crystal & space group & case & measured & theory & remark & ionization potential (IP) [eV] \\
\hline
tetragonal WVO$_{4}$ (1 0 0) & P$\bar{4}$2$_{1}$m, tetragonal & 9.4 Å film & - & HSE06 & - & 5.7 \\
SmOF & Pnma & (001) surface, 3.4 Å film & - & r2SCAN & - & 5.8 \\
GaSe & - & S substituting for Se in a sheet, 1 in 18 & - & WC & - & 5.6 \\
rhombohedral ScCuOS (11$\bar{2}$0) & R$\bar{3}$m, rhombohedral & 3.6 Å film & - & r2SCAN & - & 5.0 \\
monoclinic SrZn$_{2}$F$_{6}$ (0 1 0) & C2/m, monoclinic & 6.0 Å film & - & HSE06 & - & 8.7 \\
Sn2O3 & C2/m & sheet, 1 layer & - & r2SCAN+D3(BJ)-ATM & - & 5.6 \\
monoclinic AlB$_{5}$N$_{6}$ (1 0 0) & C2, monoclinic & 11.9 Å film & - & r2SCAN+rVV10 & - & 7.1 \\
orthorhombic ordered Ge$_{0.25}$Si$_{0.75}$ (0 0 1) & Pmmn, orthorhombic & 21.9 Å film, hydrogen-capped & - & LDA & doubtful: the cell isn't fully relaxed & 4.8 \\
monoclinic ZrHgS$_{2}$ (1 0 0) & C2/c, monoclinic & 6.2 Å film & - & HISS & - & 6.0 \\
monoclinic Na$_{2}$ZnPH (1 0 0) & P2$_{1}$/m, monoclinic & 6.0 Å film & - & HISS & - & 2.6 \\
In2TeSe & Cm & sheet, 1 layer & - & r2SCAN+D4 & doubtful & 5.5 \\
AlPSiS & - & neutral Si-on-Al antisite in a sheet, 48-atom cell & - & HSE06 & doubtful & 4.4 \\
tetragonal ordered Li$_{2}$S$_{0.5}$Se$_{0.5}$ (1 0 1) & P4/mmm, tetragonal & 13.4 Å film & - & vdW-DF2 & - & 4.9 \\
orthorhombic Cs$_{2}$CaClI$_{3}$ (0 1 0) & Immm, orthorhombic & 12.1 Å film & - & vdW-DF-C09 & - & 5.3 \\
CaMnF6 & C2/m & (100) surface, 11.7 Å film & - & r2SCAN+rVV10 & - & 8.9 \\
α-SnO & - & atomically thin sheet, 1 layer & SnO (P4/nmm): ionisation energy 4.65 eV (film, p-type, measured in air, photoelectron spectroscopy in air) & rev-vdW-DF2 & - & 5.6 \\
cubic Ra$_{2}$Si (1 1 0) & Fm$\bar{3}$m, cubic & 11.4 Å film & - & HSE12s & - & 2.5 \\
cubic K$_{3}$CrH$_{6}$ (1 1 0) & Fm$\bar{3}$m, cubic & 11.9 Å film & - & HSE06 & - & 5.1 \\
monoclinic BiAlTe$_{3}$ (0 1 0) & P2$_{1}$/m, monoclinic & 8.3 Å film & - & HSE06 & - & 5.6 \\
tetragonal Hg$_{2}$SiS$_{4}$ (1 0 1) & I$\bar{4}$2m, tetragonal & 5.0 Å film & - & PBEsol & - & 6.3 \\
Sb$_{2}$STe$_{2}$ & - & atomically thin sheet & - & PBEsol & doubtful & 5.2 \\
YHSe2 & - & neutral Y vacancy in a sheet, 32-atom cell & - & r2SCAN+D3(BJ)-ATM & doubtful & 5.3 \\
triclinic Cd$_{2}$CuP$_{2}$O$_{8}$ (0 0 1) & P$\bar{1}$, triclinic & 13.0 Å film & - & TM & - & 6.4 \\
Sb2SSeTe & C2/m & sheet, 3 layers & - & rVV10 & - & 5.1 \\